When Pb4Nb2O9 (space group P63/m) is calculated with LC-ωPBE, the computed band-gap energy is 8.66 eV.
We ran MACE-MPA-0 (machine-learned potential) on Sc3Al2Ga2N7 (space group R3m) (remark: without LO-TO splitting) and found that its highest optical phonon frequency at Γ is 667 1/cm.
We ran DFT (PBEsol) on PdCuAuIn (space group Pmmm) and found that its ΔE_f is -0.28 eV atom⁻¹.
When Xe (xenon) (space group Fm-3m) (pressure: 4.5 GPa) is calculated with TM, the harmonic mean of the directional hole effective masses is 0.830 m_0.